Compound	Symmetry	System	Functional	Remark	Result
baddeleyite (zirconium(IV) oxide)	-	strontium at the zirconium position neighboring tantalum at the zirconium position (SrZr–TaZr), charge -2, spin 1/2, about C1 symmetry, nucleus: O with 3 Zr at 2.07 to 2.36 Å and 1 Ta at 2.27 Å, 2.27 Å from the atom with the most spin	PBEsol on HSE06 geometries	the sign means little, as η is near 1	oxygen-17 quadrupole coupling constant (QCC) -1.33 MHz
zinc monoxide	-	iridium at the zinc position (IrZn), charge +1, spin 1, about Cs symmetry, nucleus: O with 3 Zn at 1.96 to 2.04 Å and 1 Ir at 2.01 Å, 2.01 Å from the atom with the most spin, mean of 2 alike	DD-PBE0 on HSE06 geometries	the sign means little, as η is near 1	oxygen-17 quadrupole coupling constant (QCC) -3.20 MHz
monoclinic HfO2	P21/c	Sc on Hf's site next to Zr on Hf's site, charge +1, spin 1, about C1 symmetry, nucleus: O with 1 Zr at 2.04 Å, 1 Hf at 2.07 Å and 1 Sc at 2.16 Å, 2.56 Å from the atom with the most spin	r²SCAN on HSE06 geometries	-	oxygen-17 quadrupole coupling constant (QCC) -2.26 MHz; Voronoi spin population of the atom 0.122 electrons
α-aluminum(III) oxide	R-3c, No. 167	gallium at the aluminum position neighboring lanthanum at the aluminum position (GaAl–LaAl), charge +1, spin 1/2, about C1 symmetry, nucleus: O with 2 Al at 1.89 to 1.94 Å, 1 Ga at 1.94 Å, 1 O at 2.13 Å and 1 La at 2.22 Å, 2.13 Å from the atom with the most spin	r²SCAN on HSE06 geometries	-	oxygen-17 quadrupole coupling constant (QCC) -3.89 MHz; Voronoi spin population of the atom 0.304 electrons
hafnium zirconate	Pc, No. 7	lanthanum at the zirconium position neighboring titanium at the hafnium position (LaZr–TiHf), polar orthorhombic phase, Hf and Zr in alternate (001) planes, charge -2, spin 1/2, about C1 symmetry, nucleus: O with 1 Ti at 2.10 Å, 2 Zr at 2.13 to 2.26 Å and 1 Hf at 2.21 Å, 2.1 Å from the atom with the most spin	r²SCAN on HSE06 geometries	-	oxygen-17 quadrupole coupling constant (QCC) -1.27 MHz; Voronoi spin population of the atom 0.014 electrons
magnesium monoxide	-	sodium at the magnesium position neighboring a vacant magnesium site (NaMg–VMg), charge +1, spin 2, about C2v symmetry, nucleus: O with 6 Mg at 2.07 to 2.14 Å, 2.81 Å from the atom with the most spin, mean of 2 alike	r²SCAN on HSE06 geometries	-	oxygen-17 quadrupole coupling constant (QCC) -1.24 MHz; Voronoi spin population of the atom 0.073 electrons